[SOGGA] PtTe, slab cut parallel to the (101) plane, around 14 Å in thickness: density of states within about 0.2 eV of the Fermi level = 0.112 states/eV per atom
[DFT (LDA)] LaPdGeN (P4/nmm), (100)-oriented surface, slab thickness = 7.9 Å: density of states within about 0.2 eV of the Fermi level = 0.522 states/eV per atom
[HISS] V2Pd3 (I4/mmm), (110)-oriented surface, slab thickness = 5.7 Å: density of states within about 0.2 eV of the Fermi level = 0.610 states/eV per atom
[DFT (LDA)] HfTaB4 (P6/mmm), (11-20)-oriented surface, slab thickness = 9.3 Å: density of states within about 0.2 eV of the Fermi level = 0.172 states/eV per atom
[DFT-r2SCAN] MgSc2Ni (P4/mmm), (110)-oriented surface, slab thickness = 6.8 Å: density of states within about 0.2 eV of the Fermi level = 0.855 states/eV per atom
[DFT-r2SCAN] V7Si (I4/mmm), (100)-oriented surface, slab thickness = 4.2 Å: density of states within about 0.2 eV of the Fermi level = 1.055 states/eV per atom
[TM] Ca2O2Cl3 (C2/m): density of states within about 0.2 eV of the Fermi level = 0.625 states/eV per atom
[DFT-r2SCAN] LaCrAs2 (R-3m), (11-20)-oriented surface, slab thickness = 6.0 Å: density of states within about 0.2 eV of the Fermi level = 0.504 states/eV per atom, spin polarisation near the Fermi level = 56.17 %, largest spin moment on one atom = 3.517 μB
[DFT-PBEsol] MoCr, (010) film, about 11 Å thick ({110} on the underlying cubic axes), with V for the outermost Cr: density of states within about 0.2 eV of the Fermi level = 0.875 states/eV per atom
[DFT-PBEsol] Fe3Co4 (I4/mmm), (001)-oriented surface, slab thickness = 9.8 Å: density of states within about 0.2 eV of the Fermi level = 0.527 states/eV per atom, spin polarisation near the Fermi level = -38.85 %, largest spin moment on one atom = 2.713 μB
[DFT-r2SCAN] Sc2N (R-3m), (11-20)-oriented surface, slab thickness = 8.0 Å: density of states within about 0.2 eV of the Fermi level = 0.971 states/eV per atom
[DFT-r2SCAN] La2Fe2O3S2 (I4/mmm), (100)-oriented surface, slab thickness = 5.9 Å: density of states within about 0.2 eV of the Fermi level = 0.100 states/eV per atom, spin polarisation near the Fermi level = -88.29 %, largest spin moment on one atom = 3.663 μB
[DFT-r2SCAN] CoNi2Cu5 (R3m), (11-20)-oriented surface, slab thickness = 6.2 Å: density of states within about 0.2 eV of the Fermi level = 0.542 states/eV per atom, spin polarisation near the Fermi level = -46.77 %, largest spin moment on one atom = 2.142 μB
[HSE12s] Mo3Co3Al2 (R32), (10-10)-oriented surface, slab thickness = 6.0 Å: density of states within about 0.2 eV of the Fermi level = 0.506 states/eV per atom
[optPBE-vdW] Au5Cu, slab cut parallel to the (010) plane, ~8 Å slab cut parallel to {11-20} of the hexagonal parent structure, with Li occupying the outermost Au sites: density of states within about 0.2 eV of the Fermi level = 0.354 states/eV per atom
[vdW-DF2] Ti6WAl5 (Cmmm), (010) surface, 6.2 Å film: density of states within about 0.2 eV of the Fermi level = 1.451 states/eV per atom